HSE06 gives the (10-10) face of LaScNi2Sn2 (P-3m1, trigonal) (d_slab = 7.6 Å) (remark: doubtful: it includes the strain energy of another functional's geometry) a surface energy of 1.63 J/m2.

vdW-DF2 gives zinc orthovanadate (Cmce, orthorhombic) (remark: doubtful: it includes the strain energy of another functional's geometry) a formation energy of -2.19 eV/atom.

r²SCAN+rVV10 gives a neutral Cs vacancy in Cs2LiYI6 (Fm-3m, cubic) (cell size N_atoms = 40) a computed widest gap near the Fermi level of 3.416 eV and a computed gap between filled and empty levels of 0.000 eV.

PBEsol predicts that Pd2AgAuZn (Cmcm, orthorhombic) has a longitudinal speed of sound in a polycrystal of 4.220 km/s, a transverse speed of sound in a polycrystal of 1.961 km/s and an elastic Debye temperature of 266.2 K.

HSE06 gives a neutral native Pb interstitial in Pb7S3Se4 (Cm, monoclinic) (cell size N_atoms = 42) a computed widest gap near the Fermi level of 0.351 eV and a computed gap between filled and empty levels of 0.132 eV.

rVV10 predicts that a neutral Sn vacancy in SnMoSe4 (Cm) (36-atom cell) has a density of states within about 0.4 eV of the Fermi level of 0.566 states/eV per atom.

MACE-MPA-0+D3(BJ) (machine-learned potential) predicts that BaCaSi (Pnma) has a volume of 31.6 Å³/atom.

MACE-MPA-0 (machine-learned potential) gives SrCaZn2O4 (Pmn2_1, orthorhombic) a volume of 13.4 Å³/atom.